With rev-vdW-DF2, we obtain for the reaction CH3NH2* → CH2NH2* + H* on Co(0001) (remark: not checked against measurements) a surface reaction energy ΔE, each adsorbate in its own cell of 0.05 eV.